| Formula | System | Theory | Remark | Harmonic wavenumber [cm-1] |
|---|---|---|---|---|
| SiO2 (amorphous, surface OH: 4.1 nm⁻²) | band of the O-C stretch of CH3 bonded to O (mixed with the Si-O stretch of O bonded to C and Si; the higher in wavenumber of 2 such; one mode per cell) at the reacting site after the step O-H* + SiPh(OMe)3 → O-SiPh(OMe)2* + MeOH, cell area 1.5 nm² | r2SCAN+rVV10 | such values missed their lab check in r2SCAN+rVV10; one small patch, and a learned potential made the glass; the product may have lower forms | 1106 |
| (NH2 + H)/Si(100)-(2×1) with one pair on every dimer and all pairs oriented alike along the row | loss peak (mostly the Si-H stretch of SiH bonded to three Si) in the infrared difference spectrum (after less before, reacting groups only, field normal to the surface, 20 cm-1 line width) of the step N-H* + Hf(NEtMe)4 → N-Hf(NEtMe)3* + HNEtMe, cell area 1.2 nm² | r2SCAN+rVV10 | the product may have lower forms | 2123 |
| ferroelectric orthorhombic HfO2 | interstitial O next to a H interstitial (O_i–H_i), charge -1, at a 3-fold site of O, C1 symmetry, local vibrational mode: the 3rd highest of 3, a bend or wag of H across its bond to O | HSE06 at r2SCAN's lattice | - | 926 |